compound; space group; theory; remark; highest phonon wavenumber at q = 0 (without LO–TO splitting) [cm⁻¹]
orthorhombic N4NbTi3; No. 65; DFT-PBEsol; without LO-TO splitting; 610